First-principles data

hybrid DFT (HSE06) run on 4H-silicon carbide (space group P6_3mc), magnesium-phosphorus pair (MgSi–PSi), 4H polytype, charge 0, spin 1/2, on the quasi-cubic site of Si and the quasi-cubic site of Si, about C1 symmetry, nucleus: P with 4 C at 1.74 to 1.84 Å, part of the defect, 3.79 Å from the atom with the most spin (remark: the isotropic part lacks core polarization) finished: weakest principal phosphorus-31 hyperfine coupling = -4.30 MHz, ³¹P principal hyperfine coupling constant (intermediate in magnitude) = -5.73 MHz, largest-magnitude eigenvalue of A(³¹P) = -5.81 MHz